Task: estimate the r²SCAN+rVV10 result for the reaction AsH3(g) + Cl* → AsH2* + HCl(g) (exchange with a surface group; the molecule's H atom bonds to the surface group's Cl atom, and the rest of the molecule stays on the surface) at a surface In atom on otherwise clean InP(001)-2×4 with mixed dimers (a neighbouring P bears H, 2.77 nm² cell) (remark: not checked against measurements).
Answer: adsorption energy before reaction (negative if bound) -0.51 eV, reaction energy (from the separated reactants to the separated products) 0.75 eV, reaction energy (from the separated reactants to the adsorbed products, before desorption) 0.39 eV and desorption energy of the gaseous product 0.36 eV

Q: What does HSE06-D3(BJ)//r²SCAN+rVV10 give for the etch step SF4(g) → F (on 1 Ti) + SF3 (on 1 O) (SF4 breaking its S-F bond) on adsorbate-free anatase TiO₂(101) (1.16 nm² cell) (remark: not checked against measurements)?
A: The adsorption energy before reaction (negative if bound) is -0.96 eV and the reaction energy (from the separated reactants to the product) is -1.01 eV.

Task: estimate the HSE06-D3(BJ)//r²SCAN+rVV10 result for the reaction O-SiMe3* + BCl3 → O-BCl2* + SiMe3Cl (inhibitor's displacement; following O-H* + SiMe3(NMe2) → O-SiMe3* + HNMe2; the grafted Si is bonded to one O of the surface) on α-cristobalite SiO₂(101) surface with a single-silanol density of 4.9 nm⁻² (1.63 nm² cell) (remark: not checked against measurements).
Answer: adsorption energy before reaction (negative if bound) -0.70 eV, reaction energy (from the separated reactants to the separated products) -0.29 eV, reaction energy (from the separated reactants to the adsorbed products, before desorption) -0.92 eV and desorption energy of the gaseous product 0.62 eV

Q: What does HSE06-D3(BJ)//r²SCAN+rVV10 give for the etch step (*N)2(*NH)Si(NH2) + HF(g) → (*N)2(*NH)SiF + NH3(g) (HF replacing NH2) on β-Si₃N₄(0001) with 6.0 × 10^14 cm⁻² NH₂ and 6.0 × 10^14 cm⁻² NH (1.50 nm² cell) (remark: not checked against measurements)?
A: The adsorption energy before reaction (negative if bound) is -0.72 eV, the reaction energy (from the separated reactants to the separated products) is -0.89 eV, the reaction energy (from the separated reactants to the adsorbed products, before desorption) is -1.20 eV and the desorption energy of the gaseous product is 0.31 eV.

Q: What does ωB97M-V//r²SCAN+rVV10 give for the reaction O-H* + HfCp2Me2 → O-Hf(C5H5)2Me* + CH4 (first ligand exchange) on hydroxylated monoclinic HfO2(-111), with 2.3 terminal OH and 2.3 bridging OH per nm² (1.31 nm² cell) (remark: not checked against measurements)?
A: The adsorption energy before reaction (negative if bound) is -1.29 eV, the reaction energy (from the separated reactants to the separated products) is -2.60 eV, the reaction energy (from the separated reactants to the separated products, at the best site found) is -2.74 eV, the reaction energy (from the separated reactants to the adsorbed products, before desorption) is -3.00 eV and the desorption energy of the gaseous product is 0.40 eV.

Q: What does HSE06-D3(BJ)//r²SCAN+rVV10 give for the etch step CF4(g) → CF3 (on 1 Ga and 1 N) + F (on 1 Ga) (CF4 breaking its C-F bond) on bare GaN(10-10) (0.99 nm² cell) (remark: not checked against measurements)?
A: The adsorption energy before reaction (negative if bound) is -0.23 eV and the reaction energy (from the separated reactants to the product) is -2.66 eV.

Q: What does RPBE//r²SCAN+rVV10 give for the reaction CBr4(g) → CBr3* + Br* (dissociative adsorption; CBr3 goes to the As atom and Br to the Ga atom) at a threefold atom at the trench's edge and the dimer atom that it bears (bare Ga and bare As) on clean β2(2×4) reconstruction of GaAs(001) (2.55 nm² cell) (remark: not checked against measurements)?
A: The adsorption energy before reaction (negative if bound) is 0.07 eV and the reaction energy (from the separated reactants to the product) is -1.19 eV.

Q: What does r²SCAN+rVV10 give for the etch step (*Ge)(*Si)SiCl2 + HCl(g) → (*Ge)SiCl3 + *SiH (HCl breaking the Si-Si back bond; once the site has reacted with 1 Cl2) on Si₀.₅Ge₀.₅(100)-2×1 capped with one Cl per dimer atom (1.22 nm² cell) (remark: not checked against measurements; includes the strain of a crowded layer; one random arrangement of the alloy)?
A: The adsorption energy before reaction (negative if bound) is -0.17 eV and the reaction energy (from the separated reactants to the product) is -1.13 eV.

Q: What does HSE06-D3(BJ)//r²SCAN+rVV10 give for the reaction GeH2(g) + H* → GeH3* (insertion in a surface bond) at a surface Ge atom on Ge(110)-H surface (1.36 nm² cell) (remark: not checked against measurements)?
A: The adsorption energy before reaction (negative if bound) is -1.03 eV and the reaction energy (from the separated reactants to the product) is -2.39 eV.

Q: What does rev-vdW-DF2//r²SCAN+rVV10 give for the reaction SiH3Cl(g) → SiH3* + Cl* (dissociative adsorption) at two neighbouring atoms of a step's edge (bare Si and bare Si) on otherwise hydrogen-terminated Si(001) 2x1 surface with non-rebonded SB-type steps (4.73 nm² cell) (remark: not checked against measurements)?
A: The adsorption energy before reaction (negative if bound) is -0.30 eV and the reaction energy (from the separated reactants to the product) is -2.34 eV.

Q: What does RPBE//r²SCAN+rVV10 give for the reaction Ta(NMe2)5 → Ta(NMe2)4* + NMe2* (dissociative adsorption) on bare amorphous InGaZnO4 (1.16 nm² cell) (remark: not checked against measurements; one patch of a glass that a learned potential made)?
A: The adsorption energy before reaction (negative if bound) is 0.12 eV.

Q: What does RPBE//r²SCAN+rVV10 give for the ligand transfer F* + Hhfac → hfac* + HF, which hands hfac to a top Zn atom (originally bonded to 5 F) on ZnF₂ (110) (1.65 nm² cell) (remark: not checked against measurements)?
A: The adsorption energy before reaction (negative if bound) is 0.42 eV and the reaction energy (from the separated reactants to the separated products, in the surface's lowest form found) is 0.85 eV.